DFT results

r²SCAN-D4/SMD//B3LYP-D4 with no outer waters gives the electrochemical reduction of [Sn(OH)$_{5}$(H$_{2}$O)]⁻(aq) to [Sn(OH)$_{3}$]⁻(aq) + 3 H$_{2}$O by 2 e⁻ and 2 H⁺ (remark: the same calculation in ωB97M-V/SMD missed its lab check; the method's mean absolute error on like measurements is 0.26 V) a standard potential E° vs. SHE of 0.16 V.
PBE0-D3(BJ)/SMD//B3LYP-D4 with no outer waters predicts that the aqueous half-reaction [Ti(OH)3(H2O)3]⁺ + H⁺ + e⁻ ⇌ [Ti(OH)2(H2O)4]⁺ (remark: the same calculation in ωB97M-V/SMD missed its lab check; the method's mean absolute error on like measurements is 0.38 V) has a standard potential E° vs. SHE of -0.21 V.